Simulation summary

WC gives ordered MgMnTe0.5Se1.5 in Fmm2, orthorhombic (remark: not the ground state; doubtful: it includes the strain energy of another functional's geometry) a ΔE_mix vs. P-4m2 MgMnTe2 and P-4m2 MgMnSe2 of 8.894 meV/atom.